{"compound": "InAlGaSe2S", "system": "sheet", "method": "PBEsol", "energy of mixing from InGa2Se2S and InAl2Se2S as such sheets [meV/atom]": -8.683}
{"compound": "Al3 Ga1 In2 S2 Se4", "system": "ultrathin sheet", "method": "PBE+D3(BJ)", "remark": "doubtful: it includes the strain energy of another functional's geometry", "energy of mixing from InGa2Se2S and InAl2Se2S as such sheets [meV/atom]": -4.502}